[r2SCAN+rVV10] SrRbSb [No. 129]: formation energy from the elements = -1.0 eV/atom
[r2SCAN] LiSr2NCl2 [P-3m1]: volume per atom = 21 Å3/atom
[r2SCAN+rVV10] BeZnP2Se6 [No. 146]: net magnetic moment μ = 0.0 μB/atom
[PBEsol] Hf3AsSe3 [No. 176]: theoretical density = 8.37 g/cm3, DOS at E_F = 0.55 per eV per atom
[r2SCAN] Ag2SeO3 [Cm]: m_h* along the heaviest direction = 26.64 m₀, splitting between the top two valence bands at the VBM = 0.68 eV, minimum energy separation to the next conduction band for states near the CBM = 1.89 eV, smallest separation ΔE_min to the next band for near-edge hole states = 0.43 eV
[r2SCAN+rVV10] Os3Hf2ScSi3 [No. 38]: formation energy from the elements = -0.9 eV/atom
[r2SCAN+rVV10] ThPdIn [P-62m]: signed spin polarisation of the current (majority +, minority −) = 0.0 %, root-mean-square Fermi speed ⟨v_F²⟩^(1/2) = 3.78 10⁵ m/s, minimum plasma frequency over all directions = 2.45 eV, bulk resistivity times mean free path, ρ_0λ = 24.5 10⁻¹⁶ Ω m², resistivity times electron mean free path along the axis where the product is smallest = 16.1 10⁻¹⁶ Ω m², resistivity–mean free path product along the least favorable axis = 33.2 10⁻¹⁶ Ω m²
[r2SCAN] LaIr3Si2 [P6/mmm]: signed spin polarisation of the current (majority +, minority −) = 0.0 %
[PBEsol] Pt3TlP [P4mm]: formation energy from the elements = -0.4 eV/atom
[r2SCAN] Cu2LaNaSb2 [No. 187]: volume per atom = 25 Å3/atom
[HSE06+D3] Hg2AgTe2I [No. 44]: net magnetic moment μ = 0.0 μB/atom
[DD-r2SCANH with spin-orbit coupling] Al2MgGe2O8 [No. 64]: theoretical band-gap energy = 6.7 eV
[optB86b-vdW] WNbHSe4 [No. 187]: volume per atom = 19 Å3/atom
[r2SCAN] PtThP [No. 187]: net magnetic moment μ = 0.0 μB/atom
[r2SCAN+rVV10] TaNbO4Cl2 [P21/m], no spin: volume per atom = 18 Å3/atom
[r2SCAN] tantalum(IV) carbide [No. 166]: net magnetic moment μ = 0.0 μB/atom